Within DFT-HSE06, a Si dangling bond (backed by two C and one N) with added SH near the interface of nitrided SiO2 on 4H-SiC(11-20) (interface 1, 0.7 Å inside the 4H-SiC) (remark: one site in one model; shallow levels aren't counted; a lower structure may be missing; its depth differs with its charge) is found to have a stable charge state q for all Fermi levels in the 4H-SiC gap of 0.00 e.